Computed values

[PBE+D3(BJ)] Al2NP (space group P-6m2): formation energy from the elements = 0.2 eV per atom
[r2SCAN] PbAu₄SiP₄ (space group Amm2, no. 38) (remark: doubtful: it includes the strain energy of another functional's geometry): formation energy from the elements = 0.0 eV per atom
[PBEsol] Ba2Sc4ZrNbO12 (space group Pm): formation energy from the elements = -3.2 eV per atom
[rev-vdW-DF2] MoW₃S₇Se (space group P3m1, no. 156) (remark: doubtful: it includes the strain energy of another functional's geometry): formation energy from the elements = -0.9 eV per atom
[optB88-vdW] CuNi₄Co₃ (space group P2/m, no. 10) (remark: doubtful: it includes the strain energy of another functional's geometry): formation energy from the elements = 0.1 eV per atom
[MACE-MPA-0 (machine-learned potential)] TiHfCN (space group P4/mmm): formation energy from the elements = -1.4 eV per atom
[revPBE+D3(BJ)] NaPSSe (space group R3m, no. 160) (remark: doubtful: it includes the strain energy of another functional's geometry): formation energy from the elements = -0.5 eV per atom
[PBEsol] Hf₃GeO₈ (space group Immm, no. 71): formation energy from the elements = -3.1 eV per atom